DFT results

At the the study of doping limits (r²SCAN+rVV10, against HSE06's band edges) level, Cu₂GeS₄Sr [P3₂21] shows an n-type pinning energy below the CBM of 1.13 eV and a p-type Fermi level limit above E_v of -0.16 eV.
According to the study of doping limits (r²SCAN+rVV10, against HSE06's band edges), BiCdS2Br [C2/m] has an n-type pinning energy below the CBM of 0.58 eV and a p-type Fermi level limit above E_v of 0.88 eV.
According to the study of doping limits (r²SCAN, against HSE06's band edges), Cu₂HgIn₂S₅ [Cm] has an n-type pinning energy below the CBM of 0.07 eV and a p-type Fermi level limit above E_v of 0.12 eV.
At the the study of doping limits (r²SCAN, against HSE06's band edges) level, pyrochlore scandium pyrosilicate [Fd3̄m] shows an n-type pinning energy below the CBM of 1.05 eV, a p-type Fermi level limit above E_v of 1.21 eV and a min(n-type doping limit below CBM, p-type doping limit above VBM) of 1.05 eV.
At the the study of doping limits (r²SCAN, against HSE06's band edges) level, CaLu₂O₄ [Pnma] shows an n-type pinning energy below the CBM of 0.62 eV and a p-type Fermi level limit above E_v of 1.11 eV.
At the the study of doping limits (r²SCAN+rVV10, against HSE06's band edges) level, NaCl-type barium monotelluride shows an n-type pinning energy below the CBM of -1.39 eV, a p-type Fermi level limit above E_v of -0.41 eV and a min(n-type doping limit below CBM, p-type doping limit above VBM) of -1.39 eV.
According to the study of doping limits (r²SCAN+rVV10, against HSE06's band edges), Ca4Al2Si2O11 [C2] has an n-type pinning energy below the CBM of 2.35 eV and a p-type Fermi level limit above E_v of 0.84 eV.
According to the study of doping limits (r²SCAN+rVV10, against HSE06's band edges), Mg2HgCdS4 [I-42m] has an n-type pinning energy below the CBM of -0.01 eV, a p-type Fermi level limit above E_v of 0.38 eV and a min(n-type doping limit below CBM, p-type doping limit above VBM) of -0.01 eV.
At the the study of doping limits (r²SCAN+rVV10, against HSE06's band edges) level, Tl2Cu2SnS4 [Fmm2] shows an n-type pinning energy below the CBM of 0.10 eV.
According to the study of doping limits (r²SCAN, against HSE06's band edges), Mg₃Te₄Zn [P4̄3m] has an n-type pinning energy below the CBM of 0.20 eV.
According to the study of doping limits (r²SCAN, against HSE06's band edges), Ga₂MgN₄Si [I4̄2m] has an n-type pinning energy below the CBM of 0.39 eV and a p-type Fermi level limit above E_v of 1.71 eV.
At the the study of doping limits (r²SCAN, against HSE06's band edges) level, GeK₂Se₃ [P1̄] shows an n-type pinning energy below the CBM of 0.37 eV.
According to the study of doping limits (r²SCAN, against HSE06's band edges), As₂Rb₂Si [Ibam] has an n-type pinning energy below the CBM of -0.10 eV and a p-type Fermi level limit above E_v of -1.09 eV.
According to the study of doping limits (r²SCAN+rVV10, against HSE06's band edges), CdZnTeSe [R3m] has an n-type pinning energy below the CBM of -0.35 eV and a p-type Fermi level limit above E_v of -0.41 eV.
At the the study of doping limits (r²SCAN, against HSE06's band edges) level, luzonite AsCu₃S₄ shows an n-type pinning energy below the CBM of 0.14 eV and a p-type Fermi level limit above E_v of -1.17 eV.
At the the study of doping limits (r²SCAN+rVV10, against HSE06's band edges) level, Sc2(CN2)3 [R-3c] shows an n-type pinning energy below the CBM of 0.69 eV and a p-type Fermi level limit above E_v of 1.82 eV.